Computed values

Compound; Space group; System; Theory; Remark; Mean electron effective mass [electron masses]; expt.
ScYAlN3; P3m1; -; PBEsol; doubtful: the gap is so narrow that the bands may be inverted; 0.27; -
3C-SiC; F-43m; at 3 GPa; GLLB-SC; -; 0.30; SiC (zincblende, F-43m) at ambient pressure: electron mass = 0.31 m_e
γ-CuI; -; -; r2SCAN; -; 0.18; electron mass = 0.33 m_e
calcite-type InBO3; -; -; LDA; -; 0.47; -
Li2O; Fm-3m; +2% biaxial strain in the (001) plane, other dimensions held; LDA; -; 0.51; -
cristobalite-type BAsO4; -; at a pressure of 10 GPa; PBEsol; -; 0.61; -
niningerite (MgS); -; at a pressure of 15 GPa; PBE; -; 0.35; -
cubic BP; -; -; GLLB-SC; -; 0.31; electron mass = 0.67 m_e (zincblende, 300 K)